SrCd2InSn (Fmm2); PBEsol; DOS near E_F (about ±0.4 eV): 0.253 states/eV per atom; Γ-point frequency of the computational cell's topmost phonon branch: 186.0 cm⁻¹